First-principles data

AlGa₂Sc₄BN₈ (No. 1) by DFT-LDA (remark: doubtful: it includes the strain energy of another functional's geometry) → energy of formation -1.62 eV/atom